DFT results

| formula | space group | case | method | remark | result | experiment |
|---|---|---|---|---|---|---|
| unimolecular decomposition CoClBr⁻ → Cl + CoBr⁻ in vacuum | - | - | ωB97M-V//ωB97X-D3(BJ) | not checked against measurements; a ground state's spin is unsure | dissociation energy at 0 K 5.33 eV | - |
| NCCN(a) → CCN(a) + N(a) on the Rh(111) facet | - | - | r2SCAN+rVV10//rev-vdW-DF2 | not checked against measurements; the slab's lower magnetic state isn't used | reaction energy (each species adsorbed separately) -1.13 eV | - |
| nickel disilicide (221) surface | #225 | outer planes as cut: Ni/Si2/Ni/Si2 at depths of 0.0/0.5/0.9/1.4 Å | r2SCAN+rVV10//rev-vdW-DF2 | not checked against measurements | work function 4.81 eV | NiSi2 (Fm-3m): work function 5.03 eV |
| moly disilicide | #139 | Ti diffusion by exchange with a vacancy, on Mo's site, paired with a vacancy of Mo | DFT (r2SCAN) | not checked against measurements; may not be converged with the cell's size; a structure wasn't relaxed in its final electronic state | solute-vacancy binding energy (positive if they attract) 0.05 eV | - |
| a free-standing (111) film of 8 cation layers cut from polar orthorhombic (Pca21) Hf0.5Zr0.5O2 | - | polar axis c, Hf and Zr in alternate planes, bare | r2SCAN+rVV10 | not checked against measurements | effective coordination number in cation layer 7 (counted from the polarization's positive face) 6.6; effective coordination number in cation layer 8 (counted from the polarization's positive face) 5.6 | - |
| COH(a) → CO(a) + H(a) on the Ni(111) facet | - | - | rev-vdW-DF2 | - | O-H distance in the transition state (breaking bond) 1.31 Å; magnitude of the transition state's imaginary frequency (rigid slab) 1617 cm-1; net Bader charge on the adsorbate in the transition state -0.33 e; zero-point correction to the forward barrier -0.19 eV | - |
| gas-phase ion-pair formation e⁻ + InMe(hfac) → In(hfac)⁻ + CH3⁺ + e⁻ | - | hfac: hexafluoroacetylacetonato | ωB97M-V//ωB97X-D3(BJ) | not checked against measurements | thermochemical threshold energy at 0 K 8.85 eV | - |
| Pd + Ag system (two neutral atoms in free space) | - | lowest electronic state found, relative to the separate atoms | scalar-relativistic ωB97M-V | not checked against measurements | interaction energy (2.4 Å apart) -0.775 eV | - |
| amorphous Al<sub>2</sub>O<sub>3</sub> with 7.2×10¹⁴ OH/cm² | - | reaction O-H* + WF6 → O-WF5* + HF at a full inhibitor layer of acetic acid (bound by AcOH + OH* → C2H3O2* + H2O; 5.4 per nm²), 1.11 nm² cell | optB88-vdW//r2SCAN+rVV10 | not checked against measurements; an unconfirmed saddle; one patch of a glass that a learned potential made; the reference layer relaxed to a lower form; the slab has a lower form | transition-state energy (relative to the separated reactants) 2.05 eV; activation barrier (from the adsorbed state) 2.50 eV; shift of the transition-state energy by the inhibitor (inhibited less uninhibited surface, each at its best site) 2.68 eV | - |
| yttrium–gallium co-doped tetragonal Hf<sub>0.5</sub>Zr<sub>0.5</sub>O<sub>2</sub> (P42/nmc), on 3.12% and 3.12% of cation sites respectively, with 1.56% of O sites vacant as compensation | - | stress-free, one quasi-random Hf15Zr15YGaO63 cell | DFT-PBEsol | the same calculation in r2SCAN+rVV10 missed its lab check; the tetragonal cell is distorted, and is tetragonal only on average; linear only in small fields | mean static permittivity (at fixed strain) 45.1; lowest principal static permittivity (at fixed strain) 20.7; middle principal static permittivity (at fixed strain) 46.4; highest principal static permittivity (at fixed strain) 68.1 | - |
| gaseous RuO3F2⁻ | - | doublet, anion of: difluorotrioxoruthenium | ωB97X-D3(BJ) | - | highest Hirshfeld spin population on one O atom 0.48; Hirshfeld spin population on each F atom 0.01 | - |
| pristine TiN(100) | - | bis(ethylcyclopentadienyl)ruthenium adsorbed on a full inhibitor layer of butyltrihydroxysilane (bound by Si(nBu)(OH)3 → SiC4H11O3* + ½ H2; 5.6 per nm²), 1.78 nm² cell | transition-state theory on optB88-vdW//r2SCAN+rVV10 | not checked against measurements; its electronic state is in doubt; with estimated vibrations | log10 of the rate constant of molecular desorption in s⁻¹ (150 °C) 11.7; log10 of the rate constant of molecular desorption in s⁻¹ (250 °C) 13.0 | - |
| polar o-Hf<sub>0.5</sub>Zr<sub>0.5</sub>O<sub>2</sub> with 6.25% of the cations replaced by Ce | - | clamped to the polar phase's (111) plane at +3% biaxial strain, in its own lowest orientation, one quasi-random Hf15Zr15Ce2O64 cell | DFT (LDA) | not checked against measurements | shortest edge of the pseudocubic cell 5.092 Å; middle edge of the pseudocubic cell 5.093 Å; longest edge of the pseudocubic cell 5.277 Å | - |
| C dangling bond (backed by three Si) with added NH2 near the interface of SiO2 on the polar faces of 4H-SiC | - | 0.9 Å into the 4H-SiC from interface 2, the C face, (000-1), of 4H-SiC against SiO2 | hybrid DFT (HSE06) | one site in one model; one charge is only metastable; a lower structure may be missing; this method missed its lab check | transition level above valence band of 4H-SiC (+2/+1) -0.35 eV | - |
| Bi2Ir2O7 | Fd-3m | r2SCAN structure | LAK + Boltzmann transport with a constant mean free path | the same calculation in r2SCAN missed its lab check | apparent carrier density from the size of the mean Hall coefficient at 295 K 1.42 ×10²² cm⁻³; Hall mobility at 295 K per nm of mean free path 1.94 cm²/(V s) | - |
| oxygen vacancy with incorporated hydrogen near the interface between amorphous HfO<sub>2</sub> and the amorphous SiO<sub>2</sub> beneath it | - | 0.3 Å into the amorphous HfO2 from interface 1 | hybrid DFT (HSE06) | one site in one model; a lower structure may be missing; the passivant doesn't stay bonded at the defect; includes a wider rearrangement of the stack; not checked against measurements | binding energy (positive if bound) relative to a free H atom (charge +2 before and after) -0.36 eV; binding energy (positive if bound) relative to a free H atom (Fermi level at the VBM of amorphous HfO2) 5.02 eV | - |
| WH<sub>2</sub>(a) → WH(a) + H(a) on the W(110) facet | - | - | r2SCAN+rVV10//rev-vdW-DF2 | this method puts whole depositions too far uphill | reaction energy (each species adsorbed separately) 0.23 eV | - |
| Ta(NH<sub>3</sub>)Cl* dissociation into TaCl* + NH<sub>3</sub>* on the nitrogen-terminated (10-11) surface of ε-TaN | - | - | harmonic transition-state theory on optB88-vdW//rev-vdW-DF2 | the same calculation in rev-vdW-DF2 missed its lab check on barriers | log10 of the forward rate constant in s⁻¹ (200 °C) 7.1; log10 of the forward rate constant in s⁻¹ (300 °C) 8.0; log10 of the forward rate constant in s⁻¹ (400 °C) 8.7; log10 of the backward rate constant in s⁻¹ (300 °C, per site at unit coverages) 4.4 | - |
| a-InGaZnO<sub>4</sub> model prepared by cooling at 270 K/ps | - | O atom (bonded to 2 In and 1 Ga; to 3 In and 1 Ga without the defect; 3.66 Å from the defect) at interstitial H (charge +1; as a hydroxyl; nearest metals Ga at 2.4 Å, Ga at 2.6 Å, In at 2.7 Å, In at 2.8 Å and Ga at 2.9 Å) | DFT (r2SCAN) | not checked against measurements; a learned potential made the glass; without the cell's charged background, about 0.2 eV higher per unit of positive charge; with the core hole its sign may differ | initial-state O 1s binding-energy shift (relative to its element's mean in the defect-free film) 0.50 eV; initial-state O 1s binding-energy shift (relative to the same atom without the defect) 0.28 eV | - |
| phosphosilicate glass with one P to eight Si (modelled as Si32P4O74) | - | one Kr atom, at one cell's lowest site, centred 2.78 Å from the nearest atom of the undisturbed glass, closest contact Kr to O 2.93 Å, at rest | r2SCAN+rVV10 | the glass is a bond-switching model | Bader charge of Kr 0.02 e; largest displacement of an atom of the glass 0.24 Å; strain energy of the glass 0.10 eV | - |
| amorphous In-Ga-Zn oxide (In:Ga:Zn = 10:1:1) | - | O atom (bonded to 4 In at 2.09 to 2.22 Å), defect-free, quenched sample 4 | LAK on r2SCAN geometries | such values missed their lab check; a learned potential made the glass | quadrupole coupling C_Q of ¹⁷O -2.04 MHz | - |
| P42/mnm SnO<sub>2</sub> containing 5.7×10²⁰ Hf atoms/cm³ in place of 2.08% of the Sn atoms | - | periodic array of neutral dopants, at the undoped r2SCAN lattice, no spin-orbit coupling | TASK on r2SCAN geometries | not checked against measurements | calculated band gap of the undoped host 2.654 eV; calculated gap between the doped cell's filled and empty bands (at the sampled k-points) 2.734 eV | - |
| amorphous HfO<sub>2</sub> with 6.7×10¹⁴ OH/cm² | - | reaction O-H* + HfCp(NMe2)3 → O-Hf(C5H5)(NMe2)2* + HNMe2 (HfCp(NMe2)3 = (cyclopentadienyl)tris(dimethylamido)hafnium) at a full inhibitor layer of trimethoxy(propyl)silane (bound by Si(nPr)(OMe)3 + H* → SiC5H13O2* + CH4O; 2.5 per nm²), less one molecule per cell,, 1.19 nm² cell, gas at 10 Pa | transition-state theory on r2SCAN+rVV10 | not checked against measurements; one patch of a glass that a learned potential made; with estimated vibrations | Arrhenius activation energy of the reaction from the adsorbed state (250 °C) 1.55 eV; log10 of the prefactor of the reaction from the adsorbed state in s⁻¹ (250 °C) 10.0; log10 of the rate constant of the reaction from the adsorbed state in s⁻¹ (250 °C) -4.9; log10 of the reverse rate constant in s⁻¹ (250 °C) 9.0; log10 of the reaction probability per collision (250 °C) -14.9 | - |
| Hf<sub>3</sub>Sb | #82 | r2SCAN structure | DFT-PBEsol | - | mean Fermi velocity 1.74 ×10⁵ m/s | - |